{"compound": "[RuF₃(OH)(H₂O)₂]- in aqueous media", "system": "oct., spin mult. 2", "method": "ωB97M-V/SMD//B3LYP-D4 with no outer waters", "lowest Wiberg index of any ruthenium–fluorine bond": 0.36, "max. WBI(Ru–F)": 0.41, "Ru–OH Wiberg bond index": 0.60, "Ru–OH2 Wiberg bond index": 0.30}
{"compound": "[RuO₂F₂(H₂O)](aq)", "system": "trigonal bipyramidal, triplet", "method": "ωB97M-V/SMD//B3LYP-D4 with no outer waters", "lowest Wiberg index of any ruthenium–fluorine bond": 0.47, "max. WBI(Ru–F)": 0.51, "lowest ruthenium–oxido Wiberg bond order": 1.57, "largest Wiberg bond order between Ru and an oxo ligand": 1.58, "Ru–OH2 Wiberg bond index": 0.29}
{"compound": "aqueous [RuOF4(OH)]⁻", "system": "octahedral, singlet", "method": "ωB97M-V/SMD//B3LYP-D4 with no outer waters", "lowest Wiberg index of any ruthenium–fluorine bond": 0.39, "max. WBI(Ru–F)": 0.49, "Wiberg bond index between ruthenium and the oxo oxygen": 1.90, "Ru–OH Wiberg bond index": 0.79}